Computed values

* gaseous TeH(NEtMe)⁻, doublet, in loosely held pieces, anion of: (ethylmethylamido)hydridotellurium: ωB97X-D3(BJ) distance between the closest pair of tellurium and hydrogen atoms 1.663 angstrom, Te–N distance 4.584 angstrom